First-principles data

formula	space group	functional	calculated least direct gap [eV]
cubic AsBrCl₆Cs₂	Fm3̄m	r2SCAN+rVV10	0.67